Computed values

Crystal, Space group, System, Method, Remark, Result
interstitial O near the interface of SiO2 on Si(111), -, "6.2 Å into the amorphous SiO2 from interface 1, bonded to 2 Si at charge 0, bonded to 2 Si at charge -2", HISS, one site in one model; includes a wider rearrangement of the stack; the defect moves or rebonds away from this site; not converged with the cell's size; its depth differs with its charge; the same calculation in HSE06 missed its lab check, energy of the 0/-2 charge transition level above the valence-band maximum of silicon 0.56 eV
Si2CN4, Aea2, Mo on Si's site, HSE06 hybrid DFT, less sure for a partly filled d or f shell; the carriers may be the host's own; a charge may not be stable; the host's gap may be too narrow, ε(1-/2-) − Ev 4.92 eV; Ec − ε(1-/2-) 0.86 eV
amorphous oxide of In and Zn in the atomic ratio 1:5, -, O atom (of those within 4 Å) whose 1s level changes most at an O vacancy (charge +2), LAK ΔSCF on r2SCAN geometries, "not checked against measurements; a learned potential made the glass; without the cell's charged background, about 0.2 eV higher per unit of positive charge; some sites aren't minima in HSE06; some sites include a lasting rearrangement of the glass", mean O 1s binding energy of 25 sites minus that of all O atoms in the defect-free film 0.35 eV; ΔBE(O 1s) relative to the O mean in the defect-free film (min of 25 sites) -0.68 eV; O 1s core-level binding energy shift relative to the O average in the defect-free film (maximum over 25 sites) 0.90 eV; average O 1s BE shift for the 3 sites with 2 In and 2 Zn nearest neighbors (vs. the O mean in the defect-free film) 0.16 eV; average O 1s BE shift for the 11 sites with 1 In and 3 Zn nearest neighbors (vs. the O mean in the defect-free film) 0.36 eV; O 1s BE shift vs. the defect-free film's O mean (average of the 9 sites with 4 Zn as bonded neighbors) 0.37 eV
Ta3N5 (amorphous), -, "reaction Ta-N + HCl → Ta-Cl + H-N of one molecule with one Ta-N bond, one bond selected for low product energy, r = 1.94 Å, CN(attacked Ta) = 5 N, CN(leaving N) = 3 Ta, angles to the bond at the leaving atom 100° and 102°", r2SCAN+rVV10, this method missed its lab check on reaction energies; a learned potential made the glass; other bonds change too; the search is unsure in glasses with a metal; the molecule falls apart with no barrier; the attacked bond doesn't fully break, reaction energy relative to the gas-phase molecule and the pristine glass (negative = exothermic) -1.15 eV